First-principles data

crystal; case; theory; remark; ΔH_298 with respect to the isolated reactants [kJ/mol]
product complex (PC) for TaH(CH3O)4 + H2 → TaH2(CH3O)3 + CH3OH (protolysis, gas phase); singlet state; r2SCAN-D4//ωB97X-D3(BJ); not checked against measurements; 94.0
product adduct in the gas-phase ligand-exchange reaction of Nb(CH3O)5 with AlCl3 to give Nb(CH3O)4Cl and Al(CH3O)Cl2; singlet state; PW6B95-D3(BJ)//ωB97X-D3(BJ); not checked against measurements; -251.5
pre-reaction complex of the gas-phase ligand exchange AlH(CH3)2 + SiCl(CH3)3 → AlH(CH3)Cl + Si(CH3)4; singlet state; PW6B95-D3(BJ)//ωB97X-D3(BJ); not checked against measurements; -43.4
product complex of the gas-phase ligand exchange MoCp2Cl2 + Al(CH3)3 → Mo(CH3)Cp2Cl + Al(CH3)2Cl; singlet state; r2SCAN-D4//ωB97X-D3(BJ); "not checked against measurements; spin-contaminated"; -160.0
reactant complex of the gas-phase oxidative addition Ir(acac)(cod) + N2H4 → Ir(acac)(NH2)2(cod); "singlet; acac: acetylacetonate, cod: 1,5-cyclooctadiene"; PW6B95-D3(BJ)//ωB97X-D3(BJ); not checked against measurements; -10.7
intermediate of the gas-phase ligand exchange Ta((CH3)3CN)(N(CH3)2)3 + BH3 → TaH((CH3)3CN)(N(CH3)2)2 + BH2N(CH3)2; singlet state, old and new bonds both present; PBE0-D3(BJ)//ωB97X-D3(BJ); not checked against measurements; -200.6
reactant complex of the gas-phase ligand exchange Sb(N(CH3)2)3 + AlH3 → SbH(N(CH3)2)2 + AlH2(N(CH3)2); singlet state; PW6B95-D3(BJ)//ωB97X-D3(BJ); not checked against measurements; -142.6
pre-reaction adduct of the vapor-phase abstraction Nb(N(CH3)2)5 + OH → Nb(CH3NCH2)(N(CH3)2)4 + H2O; spin-1/2 state; r2SCAN-D4//ωB97X-D3(BJ); not checked against measurements; -219.5
product complex of the gas-phase reaction Mo(MeCp)(CO)2(NO) + SiH(OSiH3)3 → MoH(CO)2(NO) + Si(OSiH3)3(cyclo[C(CH3)CHCHCHCH]); "singlet; second reactant: a molecular model of a hydride; surface modeled: silica"; PBE0-D3(BJ)//ωB97X-D3(BJ); not checked against measurements; 128.2
product complex of the gas-phase protolysis V(N(CH3)2)4 + HCOOH → V(N(CH3)2)3(HCOO) + HN(CH3)2; spin-1/2 state; r2SCAN-D4//ωB97X-D3(BJ); not checked against measurements; -103.2
pre-reaction complex of the gas-phase ligand exchange Ni(CH3)Cl + Al(CH3)3 → Ni(CH3)2 + Al(CH3)2Cl; triplet multiplicity; ωB97M-V//ωB97X-D3(BJ); not checked against measurements; -116.5
entrance-channel complex of the gas-phase CoCl2 + CH4 → CoH(CH3)Cl2 oxidative addition; quartet state; PW6B95-D3(BJ)//ωB97X-D3(BJ); not checked against measurements; -8.0
the product complex of the gas-phase ligand exchange MoH2(EtCp)2 + SiH2Cl2 → MoH(EtCp)2Cl + SiH3Cl; singlet; r2SCAN-D4//ωB97X-D3(BJ); not checked against measurements; 5.8
reactant complex of the gas-phase abstraction Pt(MeCp)(CH3)3 + CF3 → Pt(cyclo[C(CH2)CHCHCHCH])(CH3)3 + CHF3; spin-1/2 state; ωB97M-V//ωB97X-D3(BJ); not checked against measurements; -4.9
reactant complex of the gas-phase ligand exchange Ti(N(CH3)2)3Cp + AlCl3 → Ti(N(CH3)2)2CpCl + Al(N(CH3)2)Cl2; singlet state; ωB97M-V//ωB97X-D3(BJ); not checked against measurements; -181.8
reactant adduct of the vapor-phase abstraction step IrCl(CO)3 + SiH3 → Ir(CO)3 + SiH3Cl; spin-1/2 state; PW6B95-D3(BJ)//ωB97X-D3(BJ); "not checked against measurements; strong spin-orbit coupling is left out"; -144.2